Formula  Space group  Case  Functional  min. Si-Si distance at max. stress (neighbors defined at zero strain) [Å]  Longest Si–Si bond length at peak stress (bonds as defined in the unstrained crystal) [Å]
cubic Si  #227  relaxed shear on the (111) plane in the [11-2] direction at a fixed hydrostatic pressure of −2 GPa, stress and strain measured from equilibrium at that pressure  r2SCAN  2.35  2.45